Simulation summary

Q: What does PBEsol give for Os$_4$Al (I4/m, tetragonal) (on the lattice of Fe4Al) (remark: doubtful)?
A: The average DOS within approximately ±0.2 eV of the Fermi level is 0.650 states/eV per atom.